Computed values

At the HSE06 level, orthorhombic Fe2TiZr3As3 (Amm2) shows a mean atomic volume of 16.7 A^3/atom.
According to r2SCAN, tetragonal In12AgMg3 (P4/mmm) has a heat of formation of -0.04 eV/atom.
According to rVV10, monoclinic Ni2Y4Si3Ge (Cm) (remark: doubtful: it includes the strain energy of another functional's geometry) has an Y2NiSi2–Y2NiGe2 mixing energy (C2/m endmembers as reference) of 2.987 meV/atom.
At the AM05 level, cubic AgZr3 (Pm-3n) shows a density of states within about 0.4 eV of the Fermi energy of 1.180 states/eV per atom.
According to HSE06, neutral Ir on the Pd site (site 1 of 2) in tetragonal Pd3Ir (I4/mmm) (32-atom cell, Ir-rich) (remark: doubtful: it includes the strain energy of another functional's geometry) has an E_form of 0.36 eV.
According to r²SCAN-L, a Ge substitutional on Ti in cubic Ti2C (1 in 32) (remark: doubtful: it includes the strain energy of another functional's geometry) has a substitution energy of 2.89 eV.
At the r²SCAN-L level, orthorhombic Sn2PbInTi8 (Imm2) (remark: doubtful: it includes the strain energy of another functional's geometry) shows a heat of formation of -0.20 eV/atom.
At the r2SCAN level, tetragonal Ni2SrP2 (100) (I4/mmm) (15.6 Å film) shows a γ_surf of 1.08 J m-2.
According to r²SCAN+rVV10, a Te substitutional on Br (site 1 of 2) in rhombohedral InSr2KBr6 (R3) (1 in 18) has a substitution energy of 2.54 eV.
At the r2SCAN level, a neutral vacancy on the In sublattice in hexagonal Sn3In3Y10 (P-62m) (32-atom cell) shows an average displacement of first-nearest-neighbor atoms away from the defect site of 0.030 angstrom and a maximum host-atom displacement of 0.140 angstrom.
According to PBEsol, neutral H at an interstitial site in cubic CdCu4Yb (F-43m) (24-atom cell) (remark: doubtful: the average over energy may be far from the value at the Fermi level itself, and can even change the other way) has a density of states within about 0.4 eV of the Fermi energy of 1.943 states/eV per atom.
At the r2SCAN level, orthorhombic Co3IrRu (Imm2) shows a density of states within about 0.2 eV of the Fermi energy of 1.299 states/eV per atom, a spin polarization near the Fermi level of -21.28 % and a maximum atom-resolved spin moment of 1.844 μB.
According to PET-OMat-S (machine-learned potential), Co4NiCu2 (R-3m) has a VRH shear modulus G of 82.02 GPa, an E_VRH of 213.2 GPa, an elastic stiffness coefficient c11 of 321.3 GPa, an elastic stiffness coefficient c12 of 122.6 GPa, an elastic stiffness coefficient c13 of 93.29 GPa and an elastic stiffness coefficient c33 of 334.1 GPa.
According to r²SCAN+rVV10, a neutral vacancy on the C sublattice (site 3 of 5) in monoclinic WTa2Zr2C5 (Cm) (30-atom cell, from the pure elements) has an E_form of 1.14 eV.
According to HSE06, HgZn2SSe2 (I-4m2) has a mean atomic volume of 23.9 A^3/atom.
According to PBE0, neutral Zn on the Cd site (site 1 of 6) in rhombohedral ZnCd6S2Se5 (R3m) (42-atom cell) has a calculated largest eigenvalue gap in the neighborhood of the Fermi level of 2.255 eV and a calculated occupied-unoccupied gap of 2.255 eV.
At the WC level, the (001) surface of AuSn3Sb (P21/c) (12.0 Å film) (remark: doubtful: it includes the strain energy of another functional's geometry) shows a γ_surf of 0.51 J m-2.
At the HSE06 level, orthorhombic SnNiCuAg (010) (Ama2) (8.9 Å film) (remark: doubtful) shows a density of states within about 0.2 eV of the Fermi energy of 0.342 states/eV per atom.
According to r2SCAN, the (100) surface of LaAuZn2Ge (I4mm) (6.3 Å film) has a density of states within about 0.2 eV of the Fermi energy of 0.468 states/eV per atom.
At the r²SCAN+D4 level, monoclinic HgCd2MgS4 (Pm) shows a calculated largest eigenvalue gap in the neighborhood of the Fermi level of 1.533 eV and a calculated occupied-unoccupied gap of 1.533 eV.
According to TM, the (10-10) surface of MoCr2 (P63/mmc) (4.1 Å film) (remark: doubtful: it includes the strain energy of another functional's geometry) has a γ_surf of 3.60 J m-2.
At the PET-MAD-S 1.6 (machine-learned potential) level, the (001) surface of ScPdP (Pnma) (11.2 Å film) shows a γ_surf of 1.85 J m-2.
According to WC, orthorhombic AgLaSrSTe2 (010) (Cmcm) (21.6 Å film) (remark: doubtful: it includes the strain energy of another functional's geometry) has a γ_surf of 0.60 J m-2.
According to MS-PBEl, titanite-type CaGe2O5 (C2/c) has a calculated largest eigenvalue gap in the neighborhood of the Fermi level of 3.197 eV and a calculated occupied-unoccupied gap of 3.197 eV.
At the HLE17 level, a neutral Ba vacancy in BaYCu2Ge2 (P-3m1) (24-atom cell) shows a density of states within about 0.4 eV of the Fermi energy of 0.505 states/eV per atom.
At the r2SCAN level, tetragonal Mo5W4Zr (101) (P4/mmm) (6.2 Å film) (remark: doubtful) shows a density of states within about 0.2 eV of the Fermi energy of 0.820 states/eV per atom.
According to r²SCAN+D3(BJ), a free-standing 2D crystal of rhombohedral Al2B4N5P (R3) (1 layer) (remark: doubtful) has an electron affinity (EA) of 3.45 eV.
According to MACE-MPA-0 (machine-learned potential), cubic ZnCuHfMg (F-43m) has a minimum optical phonon frequency ω_min at the Γ point (imaginary modes negative) of 107.9 1/cm.
At the PBEsol level, a neutral vacancy on the Se sublattice (next to 1 Ag and 1 Se) in orthorhombic AgCsSe4 (P212121) (24-atom cell, from the pure elements) shows an E_form of 0.63 eV.
According to HSE03, orthorhombic Hg3STe2 (100) (Cmc21) (20.0 Å film) has a VBM depth below vacuum of 5.35 eV.
At the LDA level, MnP-type FeAs (remark: not the ground state) shows a magnetic moment per atom of 0.25 Bohr magnetons per atom.
At the MS-PBEl level, tetragonal Rh3Ti2Y (101) (P4/mmm) (8.8 Å film) shows a density of states within about 0.2 eV of the Fermi energy of 0.749 states/eV per atom.